Calculated properties

Task: estimate the PET-OMat-S (machine-learned potential) result for Au2GeSTe2 (P3m1, no. 156).
Answer: lowest zone-centre optic mode frequency (negative when imaginary) -115.6 cm^-1

Q: What does PET-OMAD-S (machine-learned potential) give for Mo2GaC (P-6m2, no. 187)?
A: The elastic tensor component C44 is 136.2 GPa, the Poisson's ratio ν_H in the Hill approximation is 0.266, the polycrystalline longitudinal elastic wave velocity v_l is 6.445 km s⁻¹, the shear sound speed (polycrystalline) is 3.637 km s⁻¹ and the Debye temperature derived from elastic moduli is 515.4 K.

Task: estimate the HSE06 hybrid DFT result for MgTiPdIn (P4mm, no. 99).
Answer: formation energy per atom -0.45 eV per atom

Q: What does r2SCAN meta-GGA give for CdHfO3 (cadmium hafnate) (Cmcm, no. 63)?
A: The static dielectric constant ε_0 is 29.0.